La2Ga2Te (space group R-3m, rhombohedral), (0001) surface, top layer half a layer of Te, then La | r2SCAN+rVV10 | γ_surf: 1.2 J/m^2